Calculated properties

[PBEsol] tetragonal (P42/nmc) Hf0.5Zr0.5O2, clamped to the polar phase's (101) plane at -2% biaxial strain, in its own lowest orientation, one quasi-random Hf16Zr16O64 cell (remark: not checked against measurements): min(apc, bpc, cpc) = 4.934 Å, middle pseudocubic lattice parameter = 5.083 Å, max(apc, bpc, cpc) = 5.191 Å
[LC-ωPBE-D3(BJ)/SMD//B3LYP-D4] hydrolysis of the Si-Si bond in SiH2(OH)-SiH2OH (a cluster model of silicon) in aqueous solution, associative pathway in pure water, 3 extra explicit H2O (remark: this method missed its lab check; the change with temperature is unreliable): log10 k (Eyring, per bond, k in s⁻¹, 80 °C, pure water) = -6.6, log10 k (Eyring, per bond, k in s⁻¹, 160 °C, pure water) = -4.6
[harmonic transition-state theory on r2SCAN+rVV10//rev-vdW-DF2] reaction C2* → 2 C* on Ru(0001) precovered with 11.8 F per nm², A = 1.02 nm² (remark: the same calculation in rev-vdW-DF2 missed its lab check on clean surfaces' barriers; the barrier may be too high, as the path starts above the reactants' lowest state): log10(k_rev/s⁻¹) at 300 °C, per site at unit coverages = -3.0
[transition-state theory on RPBE//r2SCAN+rVV10] adsorbate-free InP(110), reaction Be (adatom) + In (top layer) → Be (top layer) + In (adatom) (an adatom's exchange into the top layer), surface supercell of 1.47 nm² (remark: not checked against measurements): log k (base 10, s⁻¹), 400 °C = 10.7, log k (base 10, s⁻¹), 550 °C = 11.1, log k (base 10, s⁻¹), 700 °C = 11.3
[r2SCAN-D4//ωB97X-D3(BJ)] gas-phase dissociative ionization e⁻ + GaHEt2 → GaEt2⁺ + H + 2 e⁻ (remark: not checked against measurements): thermodynamic threshold energy at 0 K = 9.14 eV
[r2SCAN ΔSCF on r2SCAN+rVV10 geometries] clean Co(0001) surface, C atom (in C6H6N; bonded to H and 2 C; one of 2 alike) of the adsorbed product of the step aniline → NHPh* + H* (aniline dissociates at a bond to H), θ = 1.19 nm⁻² (remark: its lab check passed, but had no case like this; the product may have lower forms): C 1s BE (vs. EF, one-point calibration to experiment) = 284.67 eV
[LAK on r2SCAN geometries] amorphous InGaZnO4 of low density (5.24 g/cm³), O atom (bonded to 2 In and 1 Ga; 3.60 Å from the defect) at an O vacancy holding one H (charge +1; as H on metal; the missing O was bonded to 2 In and 2 Zn; nearest metals In at 2.2 Å, Zn at 2.3 Å, Zn at 3.2 Å, In at 3.3 Å and Ga at 3.5 Å) (remark: such values missed their lab check; a learned potential made the glass; includes a lasting rearrangement of the glass): C_Q(¹⁷O) = 3.90 MHz
[harmonic transition-state theory on RPBE//rev-vdW-DF2] the reaction Ir(MeCp)(cod)* → Ir(cyclo[CCH2CH2CHCHCH2CH2CH])(MeCp)* + H* on Ir(211), cod: 1,5-cyclooctadiene: log10 k_fwd (s⁻¹) at 200 °C = 10.1, log10 k_fwd (s⁻¹) at 300 °C = 10.6, log10 k_fwd (s⁻¹) at 400 °C = 11.0, log10(k_rev/s⁻¹) at 300 °C, per site at unit coverages = -3.5, log10 γ at 300 °C, γ = reaction probability per gas-surface collision = 0.0
[scalar-relativistic Hartree-Fock] isolated system of one neutral sulfur atom and one neutral mercury atom, lowest state identified, atoms colliding head-on, vs. initial relative kinetic energy (remark: not checked against measurements): distance of closest approach r0 at E = 1 eV = 2.114 Å, distance of closest approach r0 at E = 3 eV = 1.899 Å, distance of closest approach r0 at E = 10 eV = 1.622 Å, distance of closest approach r0 at E = 30 eV = 1.366 Å, distance of closest approach r0 at E = 100 eV = 1.081 Å, distance of closest approach r0 at E = 300 eV = 0.845 Å
[rev-vdW-DF2] H in place of one Ni atom 0.2 Å below the Al/Ni-terminated NiAl(110) surface, H sits at the side of the vacancy, whose formation is included (remark: this method missed its lab check on pure metals): substitution energy (H taken from gaseous ½ H2, Ni returned to ferromagnetic solid Ni) = 0.66 eV, segregation energy relative to the equivalent site 4.2 Å below the surface (negative if this site is favored) = -0.75 eV
[r2SCAN+rVV10] Ga-doped tetragonal (P42/nmc) Hf0.5Zr0.5O2 with Ga on 12.5% of cation sites and compensating vacancies on 3.12% of O sites, 0% biaxial strain relative to the polar phase's (001) plane, lowest-energy orientation for this phase, one Hf14Zr14Ga4O62 SQS cell (remark: the tetragonal cell is distorted, and is tetragonal only on average): average AIM (Bader) charge of Ga = 1.98 e, average AIM (Bader) charge of Hf = 2.73 e, average AIM (Bader) charge of Zr = 2.69 e, average AIM (Bader) charge of O = -1.35 e
[r2SCAN] W at the Σ9 (221)[1-10] symmetric tilt grain boundary in bcc Mo, most stable site, one solute atom per 0.89 nm²: closest W-Mo separation at the solute atom = 2.72 Å, q_Bader of the W solute = -0.15 e, V_Vor(W solute) = 15.7 Å^3